DFT results

At the DFT-r2SCAN level, W$_{4}$C$_{3}$ (space group R$\bar{3}$m, no. 166) shows a cell volume per atom of 11.3 Å^3/atom.

At the r²SCAN+D4 level, AlAuS$_{2}$ (space group P2/c, no. 13) shows a cell volume per atom of 18.6 Å^3/atom.

At the r²SCAN+rVV10 level, GaNi$_{2}$Mg (space group P4/mmm, no. 123) shows a cell volume per atom of 12.7 Å^3/atom.

At the SevenNet-0 (machine-learned potential) level, Ag4SiGeTe6 (space group Cm) shows a cell volume per atom of 31.8 Å^3/atom.

At the DFT-HSE06 level, NaIrS2 (space group P-3m1) shows a cell volume per atom of 17.9 Å^3/atom.

At the DFT-PBEsol level, SnCuZr (space group P6$_{3}$mc, no. 186) shows a cell volume per atom of 18.3 Å^3/atom.

At the DFT-r2SCAN level, V$_{2}$ZnMg$_{2}$O$_{8}$ (space group C2/m, no. 12) shows a cell volume per atom of 11.0 Å^3/atom.

According to DFT-r2SCAN, Hf$_{4}$C$_{2}$SO (space group C2/m, no. 12) has a cell volume per atom of 13.5 Å^3/atom.

According to DFT-HSE06, Cd$_{4}$MgS$_{5}$ (space group I$\bar{4}$m2, no. 119) has a cell volume per atom of 24.9 Å^3/atom.

According to DFT-r2SCAN, NdMg$_{2}$Si$_{2}$ (space group P4/mmm, no. 123) has a cell volume per atom of 21.2 Å^3/atom.

According to MACE-MPA-0 (machine-learned potential), InAuPt$_{2}$La$_{3}$Mg$_{2}$ (space group Amm2, no. 38) has a cell volume per atom of 24.3 Å^3/atom.

At the vdW-DF2 level, Hf$_{2}$LaKO$_{6}$ (space group C2/m, no. 12) shows a cell volume per atom of 19.8 Å^3/atom.

At the DFT-r2SCAN level, FeLa$_{3}$C$_{3}$ (space group Cmcm, no. 63) (remark: doubtful) shows a cell volume per atom of 18.6 Å^3/atom.

According to EAM (force field), W3Ni2Al3 (space group P-62m) has a cell volume per atom of 15.8 Å^3/atom.

According to PET-OMat-S (machine-learned potential), Ni$_{2}$Pt$_{7}$ (space group P$\bar{3}$1m, no. 162) has a cell volume per atom of 14.7 Å^3/atom.

According to PET-OMAD-S (machine-learned potential), AuRb$_{3}$KBr$_{2}$Cl (space group Pm, no. 6) has a cell volume per atom of 37.9 Å^3/atom.